Computed values

Within r²SCAN+rVV10, a neutral Te-site vacancy in NiAs-type ScTe (space group P6_3/mmc) (Te-rich regime) is found to have an energy of formation of 4.5 eV. Within r²SCAN+rVV10 with HSE06 band edges, a S antisite on the Bi site in TlBiS2 (space group R-3m) is found to have a spectral width of the emission at T = 300 K (e⁻ capture, initial q = 0) of 0.28 eV.